Computed values

At the HSE06 on r2SCAN geometries level, an In atom (with a share of the trapped electrons; neighbours O at 2.15, 2.23, 2.25 and 2.37 Å; nearest metal In at 3.02 Å; 3.83 Å from the defect) at interstitial H (charge -1; as a hydroxyl; nearest metals In at 2.6 Å, In at 2.8 Å, In at 2.8 Å, In at 2.8 Å and In at 3.2 Å) in amorphous In-Zn oxide (In:Zn = 2:1) (remark: such values missed their lab check, which had only other elements; a learned potential made the glass; it may ionize in a larger cell; metals trap two of the electrons, and in HSE06 such forms are almost never as stable as charge +1; includes a lasting rearrangement of the glass) shows a ¹¹⁵In quadrupolar coupling constant C_Q of -177 MHz and a η_Q of 0.66.